Calculated properties

According to MS-PBEl, the (110) surface of NbW3 in Fm-3m (9.0 Å film) has a workfunction of 4.57 eV.

According to r2SCAN, the Sc₃Zr₂N₄(101̄1) surface in R3̄m (slab thickness = 11.0 Å) has a ⟨d_NN⟩ of 2.153 Å, a film thickness t from the outermost nuclear positions of 10.28 Å and a shortest interatomic contact of 1.958 Å.

According to r2SCAN, As incorporated on the S sublattice (next to 2 Ag and 2 Pt) in Pt₂AgS₄ in P2/m (1/16 substitution) has a calculated HOMO-LUMO energy gap ΔE_HL of 0.126 eV.

At the PET-OMat-S+D3(BJ) (machine-learned potential) level, a neutral As monovacancy (site 2 of 4) in In₄GaAs₄Sb in Imm2 (30-atom supercell, referenced to the pure elements) shows an E_form of 2.13 eV.

According to r²SCAN+SOC, Sn incorporated on the Ga sublattice (site 2 of 2) in Ti₄AuGa₃ in P4/mmm (1/12 substitution) (remark: doubtful: it includes the strain energy of another functional's geometry) has a substitution energy of 0.70 eV.

According to PBEsol, the (010) surface of PbSnSSe in P21/m (4.2 Å film) has a CBM depth below vacuum of 3.39 eV.

At the PBEsol level, the Nb₂CrRu(110) surface in P4/mmm (slab thickness = 8.7 Å) shows a density of states N(E) averaged over approximately E_F ± 0.2 eV of 1.156 states/eV per atom.

According to HSE06, the (101̄0) surface plane of ReO₃ (rhenium(VI) oxide) in P6/mmm (slab thickness = 9.3 Å) has a calculated E_g of 0.00 eV. Experimentally, bulk ReO3 (Pm-3m) has a band gap of 0 eV (metallic, no gap).

According to PBEsol, neutral Ag on the Au site (site 4 of 5) in PdAu₁₂Ag₃ in P4/mmm (simulation box of 32 atoms) has a density of states N(E) averaged over approximately E_F ± 0.4 eV of 0.311 states/eV per atom.

According to HSE12, the NbNiB₂(001) surface in Pnma (slab thickness = 8.1 Å) has a density of states N(E) averaged over approximately E_F ± 0.2 eV of 0.377 states/eV per atom.

At the vdW-DF-C09 level, the Ta₈Mo(101) surface in I4/mmm (slab thickness = 12.3 Å) (remark: doubtful: it includes the strain energy of another functional's geometry) shows a γ_surf of 3.28 J/m².

At the PBEsol level, Ru incorporated on the Co sublattice in FeCoNiAl in F4̄3m (1/8 substitution) shows an a-axis length of 5.673 Å, a ⟨d_NN⟩ (dopant site, 8-fold coordination) of 2.506 Å and a change in average atomic volume of 1.136 %.